{"compound": "a-In–Ga–Zn–O with cation ratio In:Ga:Zn = 1:1:4", "system": "O atom (neighbours Ga at 1.86 Å (which has 3 O), Zn at 1.94 Å (4 O), In at 2.05 Å (6 O); 3.19 Å from the defect) at an O vacancy holding one H (charge -1; as H on metal; the missing O was bonded to 1 Ga and 2 Zn; nearest metals Zn at 1.4 Å, Ga at 1.8 Å, Zn at 2.0 Å, Zn at 3.4 Å and In at 3.6 Å)", "method": "HSE06 on r2SCAN geometries", "remark": "such values missed their lab check; a learned potential made the glass; it may ionize in a larger cell; metals trap two of the electrons, and in HSE06 such forms are almost never as stable as charge +1", "electric quadrupole coupling constant C_Q of the O-17 nucleus [MHz]": 5.25, "asymmetry η_Q of the quadrupole coupling tensor": 0.87}